AuGaSe₂ in I4̄2d, No. 122
functional: LDA
remark: doubtful: it includes the strain energy of another functional's geometry
energy of formation: -0.26 eV/atom